Simulation summary

## isolated slab with 8 metal-atom layers built from bulk P21/c HfO2 in the (110) orientation, surface peroxide formed by adding 3 O to each face of the 38 Å² cell
r2SCAN+rVV10 results
remark: not checked against measurements
specific surface energy (mean of both faces, relative to the crystal and free O2 at 0 K): 2.5 J/m²
E − E_ref (ref.: bulk monoclinic P21/c with isolated O2 at 0 K): 725.1 meV per cation
energy to add oxygen from O2 to the adsorbate-free film as peroxide, per added atom (negative if downhill): 0.436 eV
absolute vacuum-level difference between the two surfaces: 0.01 eV
change in ionization potential relative to the bare film (from the bulk VBM, averaged over both surfaces): 1.80 eV